{"compound": "orthorhombic antipolar HfO2 (space group No. 61, Pbca) containing scandium on 12.5% of its cation sites and charge-balancing oxygen vacancies on 3.12% of its O sites", "system": "in-plane lattice fixed to the polar phase's (111) plane at -2% biaxial strain, most stable orientation of this phase, one Hf28Sc4O62 special quasirandom structure", "method": "HSE06 on r2SCAN+rVV10 geometries", "remark": "not checked against measurements", "energy relative to the polar orthorhombic Pca2_1 film [meV per formula unit]": -9.5}
{"compound": "orthorhombic antipolar HfO2 (space group No. 61, Pbca) containing barium on 6.25% of its cation sites and charge-balancing oxygen vacancies on 3.12% of its O sites", "system": "in-plane lattice fixed to the polar phase's (111) plane at 0% biaxial strain, most stable orientation of this phase, one Hf30Ba2O62 special quasirandom structure", "method": "r2SCAN meta-GGA", "remark": "not checked against measurements", "energy relative to the polar orthorhombic Pca2_1 film [meV per formula unit]": -23.8}
{"compound": "polar orthorhombic (Pca21) Hf0.5Zr0.5O2 with Sr on 3.12% of the cation sites and compensating vacancies on 1.56% of the O sites", "system": "in-plane lattice fixed to the polar phase's (001) plane at 0% biaxial strain, most stable orientation of this phase, one Zr16Hf15SrO63 special quasirandom structure", "method": "HSE06 on r2SCAN+rVV10 geometries", "remark": "not checked against measurements", "energy relative to the polar orthorhombic Pca2_1 film [meV per formula unit]": 0.0}
{"compound": "orthorhombic ZrO2 (space group Pbca, antipolar)", "system": "polar-phase (011) in-plane lattice, ε_∥ = -2%, this phase in its lowest-energy epitaxial orientation", "method": "DFT (PBEsol)", "remark": "not checked against measurements", "energy relative to the polar orthorhombic Pca2_1 film [meV per formula unit]": -14.6}
{"compound": "polar orthorhombic (Pca21) HfO2 with Gd on 6.25% of the cation sites and compensating vacancies on 1.56% of the O sites", "system": "in-plane lattice fixed to the polar phase's (111) plane at +1% biaxial strain, most stable orientation of this phase, one Hf30Gd2O63 special quasirandom structure", "method": "r2SCAN+rVV10", "remark": "not checked against measurements", "energy relative to the polar orthorhombic Pca2_1 film [meV per formula unit]": 0.0}
{"compound": "Sr-doped monoclinic HfO2 (P21/c) with Sr on 6.25% of cation sites and charge-compensating vacancies on 3.12% of O sites", "system": "in-plane lattice fixed to the polar phase's (111) plane at +2% biaxial strain, most stable orientation of this phase, one Hf30Sr2O62 special quasirandom structure", "method": "r2SCAN meta-GGA", "remark": "not checked against measurements; the polar phase is strongly distorted", "energy relative to the polar orthorhombic Pca2_1 film [meV per formula unit]": 15.6}
{"compound": "polar orthorhombic (Pca21) Hf0.5Zr0.5O2 with La on 12.5% of the cation sites and compensating vacancies on 3.12% of the O sites", "system": "in-plane lattice fixed to the polar phase's (111) plane at 0% biaxial strain, most stable orientation of this phase, one Hf14Zr14La4O62 special quasirandom structure", "method": "r2SCAN+rVV10", "remark": "not checked against measurements", "energy relative to the polar orthorhombic Pca2_1 film [meV per formula unit]": 0.0}
{"compound": "antipolar orthorhombic (Pbca) HfO2 with Sc on 6.25% of the cation sites and compensating vacancies on 1.56% of the O sites", "system": "clamped to the polar phase's (111) plane at +2% biaxial strain, in its own lowest orientation, one quasi-random Hf30Sc2O63 cell", "method": "DFT-LDA", "remark": "not checked against measurements", "energy relative to the polar orthorhombic Pca2_1 film [meV per formula unit]": -2.4}
{"compound": "Y-doped monoclinic HfO2 (P21/c) with Y on 6.25% of cation sites and charge-compensating vacancies on 1.56% of O sites", "system": "in-plane lattice fixed to the polar phase's (001) plane at +1% biaxial strain, most stable orientation of this phase, one Hf30Y2O63 special quasirandom structure", "method": "DFT-LDA", "remark": "not checked against measurements", "energy relative to the polar orthorhombic Pca2_1 film [meV per formula unit]": -38.5}
{"compound": "orthorhombic antipolar Hf0.5Zr0.5O2 (space group No. 61, Pbca) containing gadolinium on 12.5% of its cation sites and charge-balancing oxygen vacancies on 3.12% of its O sites", "system": "in-plane lattice fixed to the polar phase's (111) plane at +2% biaxial strain, most stable orientation of this phase, one Hf14Zr14Gd4O62 special quasirandom structure", "method": "HSE06 on r2SCAN+rVV10 geometries", "remark": "not checked against measurements; the polar phase is strongly distorted", "energy relative to the polar orthorhombic Pca2_1 film [meV per formula unit]": -5.9}
{"compound": "Sn-substituted Pbca Hf0.5Zr0.5O2 (antipolar orthorhombic), Sn/(all cations) = 6.25%", "system": "in-plane lattice fixed to the polar phase's (111) plane at 0% biaxial strain, most stable orientation of this phase, one Hf15Zr15Sn2O64 special quasirandom structure", "method": "HSE06 on r2SCAN+rVV10 geometries", "remark": "not checked against measurements", "energy relative to the polar orthorhombic Pca2_1 film [meV per formula unit]": -7.4}
{"compound": "polar orthorhombic (Pca21) ZrO2 with La on 6.25% of the cation sites and compensating vacancies on 1.56% of the O sites", "system": "in-plane lattice fixed to the polar phase's (001) plane at -3% biaxial strain, most stable orientation of this phase, one Zr30La2O63 special quasirandom structure", "method": "HSE06 on r2SCAN+rVV10 geometries", "remark": "not checked against measurements", "energy relative to the polar orthorhombic Pca2_1 film [meV per formula unit]": -52.8}
{"compound": "P42/nmc tetragonal Hf0.5Zr0.5O2, Ba on 3.12% of cation sites, compensating O vacancies on 1.56% of O sites", "system": "in-plane lattice fixed to the polar phase's (001) plane at +1% biaxial strain, most stable orientation of this phase, one Zr16Hf15BaO63 special quasirandom structure", "method": "DFT-LDA", "remark": "the same calculation in r2SCAN+rVV10 missed its lab check; the tetragonal cell is distorted, and is tetragonal only on average", "energy relative to the polar orthorhombic Pca2_1 film [meV per formula unit]": 54.7}
{"compound": "Sn-substituted Pbca ZrO2 (antipolar orthorhombic), Sn/(all cations) = 6.25%", "system": "in-plane lattice fixed to the polar phase's (001) plane at -2% biaxial strain, most stable orientation of this phase, one Zr30Sn2O64 special quasirandom structure", "method": "r2SCAN+rVV10", "remark": "not checked against measurements", "energy relative to the polar orthorhombic Pca2_1 film [meV per formula unit]": -38.6}
{"compound": "polar orthorhombic (Pca21) HfO2 with Lu on 6.25% of the cation sites and compensating vacancies on 1.56% of the O sites", "system": "in-plane lattice fixed to the polar phase's (001) plane at 0% biaxial strain, most stable orientation of this phase, one Hf30Lu2O63 special quasirandom structure", "method": "DFT (PBEsol)", "remark": "not checked against measurements", "energy relative to the polar orthorhombic Pca2_1 film [meV per formula unit]": 0.0}
{"compound": "polar orthorhombic (Pca21) ZrO2 with Sr on 6.25% of the cation sites and compensating vacancies on 3.12% of the O sites", "system": "in-plane lattice fixed to the polar phase's (001) plane at -2% biaxial strain, most stable orientation of this phase, one Zr30Sr2O62 special quasirandom structure", "method": "HSE06 on r2SCAN+rVV10 geometries", "remark": "not checked against measurements", "energy relative to the polar orthorhombic Pca2_1 film [meV per formula unit]": -21.8}
{"compound": "antipolar orthorhombic Pbca HfO2 with 3.12% uncompensated O vacancies on the O sites", "system": "in its most stable orientation for a coherent match to the (001) plane of the polar polymorph under -2% biaxial strain, Hf32O62 supercell", "method": "DFT-LDA", "remark": "not checked against measurements", "energy relative to the polar orthorhombic Pca2_1 film [meV per formula unit]": -46.1}
{"compound": "Er-doped monoclinic HfO2 (P21/c) with Er on 6.25% of cation sites and charge-compensating vacancies on 1.56% of O sites", "system": "in-plane lattice fixed to the polar phase's (001) plane at 0% biaxial strain, most stable orientation of this phase, one Hf30Er2O63 special quasirandom structure", "method": "HSE06 on r2SCAN+rVV10 geometries", "remark": "not checked against measurements", "energy relative to the polar orthorhombic Pca2_1 film [meV per formula unit]": -46.7}
{"compound": "orthorhombic Hf0.5Zr0.5O2 (space group Pbca, antipolar)", "system": "in-plane lattice fixed to the polar phase's (011) plane at +1% biaxial strain, most stable orientation of this phase, one Hf16Zr16O64 special quasirandom structure", "method": "r2SCAN meta-GGA", "remark": "not checked against measurements", "energy relative to the polar orthorhombic Pca2_1 film [meV per formula unit]": -6.6}
{"compound": "Ga-doped monoclinic ZrO2 (P21/c) with Ga on 6.25% of cation sites and charge-compensating vacancies on 1.56% of O sites", "system": "in-plane lattice fixed to the polar phase's (001) plane at -2% biaxial strain, most stable orientation of this phase, one Zr30Ga2O63 special quasirandom structure", "method": "r2SCAN meta-GGA", "remark": "not checked against measurements", "energy relative to the polar orthorhombic Pca2_1 film [meV per formula unit]": -35.7}
{"compound": "AFE Pbca Hf0.5Zr0.5O2 containing substitutional N (3.12% of anion sites) and compensating O vacancies (1.56% of O sites)", "system": "in-plane lattice fixed to the polar phase's (001) plane at 0% biaxial strain, most stable orientation of this phase, one Hf16Zr16O61N2 special quasirandom structure", "method": "r2SCAN meta-GGA", "remark": "not checked against measurements", "energy relative to the polar orthorhombic Pca2_1 film [meV per formula unit]": -8.8}
{"compound": "polar orthorhombic (Pca21) Hf0.5Zr0.5O2 with Lu on 6.25% of the cation sites and compensating vacancies on 1.56% of the O sites", "system": "in-plane lattice fixed to the polar phase's (111) plane at 0% biaxial strain, most stable orientation of this phase, one Hf15Zr15Lu2O63 special quasirandom structure", "method": "r2SCAN meta-GGA", "remark": "not checked against measurements", "energy relative to the polar orthorhombic Pca2_1 film [meV per formula unit]": 0.0}
{"compound": "Hf0.5Zr0.5O2 + 6.25 at.% La + 6.25 at.% Ta (cation basis), orthorhombic Pbca, antipolar", "system": "in-plane lattice fixed to the polar phase's (001) plane at -2% biaxial strain, most stable orientation of this phase, one Hf14Zr14La2Ta2O64 special quasirandom structure", "method": "DFT-LDA", "remark": "not checked against measurements", "energy relative to the polar orthorhombic Pca2_1 film [meV per formula unit]": -45.1}
{"compound": "P42/nmc tetragonal Hf0.5Zr0.5O2, Y on 12.5% of cation sites, compensating O vacancies on 3.12% of O sites", "system": "in-plane lattice fixed to the polar phase's (001) plane at +2% biaxial strain, most stable orientation of this phase, one Hf14Zr14Y4O62 special quasirandom structure", "method": "DFT (PBEsol)", "remark": "the same calculation in r2SCAN+rVV10 missed its lab check; the tetragonal cell is distorted, and is tetragonal only on average", "energy relative to the polar orthorhombic Pca2_1 film [meV per formula unit]": 12.0}
{"compound": "polar orthorhombic (Pca21) ZrO2 with Zn on 3.12% of the cation sites and compensating vacancies on 1.56% of the O sites", "system": "in-plane lattice fixed to the polar phase's (111) plane at -2% biaxial strain, most stable orientation of this phase, one Zr31ZnO63 special quasirandom structure", "method": "DFT (PBEsol)", "remark": "not checked against measurements", "energy relative to the polar orthorhombic Pca2_1 film [meV per formula unit]": 0.0}
{"compound": "orthorhombic antipolar Hf0.5Zr0.5O2 (space group No. 61, Pbca) containing gallium on 12.5% of its cation sites and charge-balancing oxygen vacancies on 3.12% of its O sites", "system": "in-plane lattice fixed to the polar phase's (001) plane at 0% biaxial strain, most stable orientation of this phase, one Hf14Zr14Ga4O62 special quasirandom structure", "method": "r2SCAN meta-GGA", "remark": "not checked against measurements", "energy relative to the polar orthorhombic Pca2_1 film [meV per formula unit]": 29.5}
{"compound": "tetragonal (P42/nmc) HfO2 with Nd on 6.25% of the cation sites and compensating vacancies on 1.56% of the O sites", "system": "clamped to the polar phase's (001) plane at 0% biaxial strain, in its own lowest orientation, one quasi-random Hf30Nd2O63 cell", "method": "r2SCAN+rVV10", "remark": "this method missed its lab check; the tetragonal cell is distorted, and is tetragonal only on average", "energy relative to the polar orthorhombic Pca2_1 film [meV per formula unit]": 66.0}
{"compound": "HfO2 in the orthorhombic Pbcn structure with 6.25% Ti substitution on the cation sublattice", "system": "in-plane lattice fixed to the polar phase's (001) plane at 0% biaxial strain, most stable orientation of this phase, one Hf30Ti2O64 special quasirandom structure", "method": "HSE06 on r2SCAN+rVV10 geometries", "remark": "not checked against measurements", "energy relative to the polar orthorhombic Pca2_1 film [meV per formula unit]": -10.7}
{"compound": "P42/nmc tetragonal Hf0.5Zr0.5O2, Al on 6.25% of cation sites, compensating O vacancies on 1.56% of O sites", "system": "in-plane lattice fixed to the polar phase's (001) plane at +1% biaxial strain, most stable orientation of this phase, one Hf15Zr15Al2O63 special quasirandom structure", "method": "r2SCAN+rVV10", "remark": "this method missed its lab check; the tetragonal cell is distorted, and is tetragonal only on average", "energy relative to the polar orthorhombic Pca2_1 film [meV per formula unit]": 8.9}
{"compound": "orthorhombic antipolar ZrO2 (space group No. 61, Pbca) containing aluminum on 12.5% of its cation sites and charge-balancing oxygen vacancies on 3.12% of its O sites", "system": "in-plane lattice fixed to the polar phase's (111) plane at +2% biaxial strain, most stable orientation of this phase, one Zr28Al4O62 special quasirandom structure", "method": "DFT-LDA", "remark": "not checked against measurements; the polar phase is strongly distorted; the antipolar phase is strongly distorted", "energy relative to the polar orthorhombic Pca2_1 film [meV per formula unit]": 26.2}
{"compound": "monoclinic (P21/c) ZrO2 with Be on 3.12% of the cation sites and compensating vacancies on 1.56% of the O sites", "system": "clamped to the polar phase's (111) plane at 0% biaxial strain, in its own lowest orientation, one quasi-random Zr31BeO63 cell", "method": "r2SCAN+rVV10", "remark": "not checked against measurements; the monoclinic phase is strongly distorted", "energy relative to the polar orthorhombic Pca2_1 film [meV per formula unit]": 31.1}